Al2InNAs2 in Cm, no. 8, under 4 GPa pressure
functional: DFT (r2SCAN)
remark: without LO-TO splitting
maximum zone-center phonon frequency (no LO-TO splitting): 667 1/cm

Zn6ZrLu in P-6m2, no. 187
functional: MACE-MPA-0 (machine-learned potential)
remark: doubtful: the cell is unstable against strain in DFT
shear modulus (VRH average): 15.64 GPa
aggregate Young's modulus Y (VRH): 43.92 GPa
elastic stiffness coefficient c11: 87.05 GPa
elastic stiffness coefficient c12: 82.57 GPa
elastic stiffness coefficient c13: 50.26 GPa
elastic stiffness coefficient c33: 153.3 GPa

Ga5Mg in P-62m, no. 189
functional: DFT (r2SCAN)
lowest zone-center optical phonon frequency (negative if imaginary): 45.73 1/cm

silicon diselenide in Fdd2, no. 43
functional: DFT (PBEsol)
calculated lowest direct band-gap energy E_dir: 2.220 eV

Al4AuCu3 in P4/mmm, no. 123
functional: r2SCAN+SOC
electronic DOS in a window of about ±0.2 eV centered on the Fermi energy: 0.261 states/eV per atom

CdCaOSe in P6_3mc, no. 186
functional: AM05
effective mass of electrons: 0.19 m0

Mo2GeSi3 in P4/mmm, no. 123
functional: SCAN
electronic DOS in a window of about ±0.4 eV centered on the Fermi energy: 0.113 states/eV per atom

CoFe2Ge in P4/mmm, no. 123
functional: RPA@PBEsol
remark: doubtful: it includes the strain energy of another functional's geometry
formation energy referenced to the Pm-3m phases of Fe3Ge and Co3Ge: -31.25 meV per atom

Sr2SiO4 in I4/mmm
functional: DD-RSH-CAM
calculated VBM–CBM gap: 7.56 eV

NiPbO3 in R-3
functional: MACE-MPA-0 (machine-learned potential)
average volume per atom: 16.1 Å³/atom

IrYP in P-62m, no. 189
functional: hybrid DFT (HSE06)
calculated VBM–CBM gap: 0.00 eV

PbAl2Fe3 in P-6m2, no. 187
functional: MACE-MPA-0 (machine-learned potential)
elastic stiffness coefficient c44: 40.40 GPa
Poisson's ratio from the Hill-averaged bulk and shear moduli: 0.278
isotropic aggregate V_P: 4.796 km/s
shear sound speed (polycrystalline): 2.661 km/s
Debye temperature from elastic wave velocities: 343.9 K